crystal; space group; system; theory; remark; isotropic hf interaction constant a of ⁶⁹Ga [MHz]; ⁶⁹Ga anisotropic hyperfine parameter b (A∥ = a + 2b) [MHz]
wurtzite GaN; P63mc; interstitial Ti, charge +1, spin 3/2, about C3v symmetry, nucleus: Ga with 4 N at 1.94 to 1.95 Å, 5.63 Å from the atom with the most spin, mean of 3 alike; PBEsol on HSE06 geometries; "the ground state is unsure; the isotropic part lacks core polarization"; 11.2; 0.12